Calculated properties

crystal  system  method  remark  result
freestanding (010)-oriented monoclinic HfO₂ (P21/c) thin film with a thickness of 6 cation layers  with 2 H2O taken up on each face per 26 Å² cell  r2SCAN+rVV10  not checked against measurements  ΔE vs. bulk m-phase (P21/c) and free H₂O at 0 K -48.4 meV per cation
a free-standing (100) film of 6 cation layers cut from antipolar orthorhombic (Pbca) Hf0.5Zr0.5O2  indexed on a 10.0 × 5.2 × 5.1 Å cell, Hf and Zr in alternate planes, with 2 H2O taken up on each face per 27 Å² cell  one-shot HSE06 on r2SCAN+rVV10 orbitals and geometries  not checked against measurements  ΔE vs. bulk m-phase (P21/c) and free H₂O at 0 K 45.5 meV per cation; energy of the parent bulk crystal relative to the bulk monoclinic (P21/c) phase 54.8 meV per cation
antipolar Pbca ZrO₂ (001) slab in vacuum (6 cation layers)  indexed on a 10.1 × 5.3 × 5.1 Å cell, with 5 H2O taken up on each face per 53 Å² cell  LDA on r2SCAN+rVV10 geometries  not checked against measurements  ΔE vs. bulk m-phase (P21/c) and free H₂O at 0 K -216.0 meV per cation; energy of the parent bulk crystal relative to the bulk monoclinic (P21/c) phase 26.4 meV per cation